First-principles data

N12 predicts that PtCoNi in P3m1, trigonal has a magnetic moment of 0.88 μB/atom.